crystal  case  theory  remark  initial-state indium 1s core-electron binding energy minus its mean value in the film without defects [eV]  change in the atom's initial-state In 1s binding energy on introducing the defect [eV]
low-density non-crystalline InGaZnO$_{4}$ (mass density 4.75 g/cm³)  In atom (bonded to 4 O; 2.56 Å from the defect) at interstitial H (charge -1; as a hydroxyl; nearest metals Zn at 2.3 Å, In at 2.6 Å, In at 2.7 Å, In at 2.8 Å and Ga at 2.9 Å)  DFT-r2SCAN  not checked against measurements; a learned potential made the glass; metals trap two of the electrons, and in HSE06 such forms are almost never as stable as charge +1; includes a lasting rearrangement of the glass; without the cell's charged background, about 0.2 eV higher per unit of positive charge; with the core hole its sign may differ  0.21  -0.02